Simulation summary

compound & system & functional & remark & result \\
\hline
amorphous WO3 & holes trapped by the film itself & DFT-HSE06 & this method missed its lab check; a learned potential made the glass & standard deviation over sites of the vertical level above valence band (charge +1 to 0) 0.21 eV \\
amorphous Ge44In11Se26Te19 & - & r2SCAN+rVV10 & a learned potential made the glass & harmonic heat capacity (100 K) 0.207 J/(g K); harmonic heat capacity (150 K) 0.240 J/(g K); harmonic heat capacity (200 K) 0.256 J/(g K); harmonic heat capacity (250 K) 0.264 J/(g K); harmonic heat capacity (300 K) 0.268 J/(g K); harmonic heat capacity (400 K) 0.273 J/(g K) \\